compound  symmetry  system  method  remark  result
ZrSiO4  P-421m  -  r2SCAN+D3(BJ)-ATM  -  second-order elastic constant C33 580.0 GPa; second-order elastic constant C44 73.39 GPa
Mo3Ag  Pm-3n  -  PBE  without LO-TO splitting  highest optical phonon frequency at Γ 222 cm⁻¹
NaLi2Cr6O12  P-3  -  PBE+U  -  maximum site-projected spin moment 2.710 μ_B
InTe  P63/mmc  on the lattice of InSe  LDA  doubtful  second-order elastic constant C44 16.37 GPa; ν (Hill average) 0.363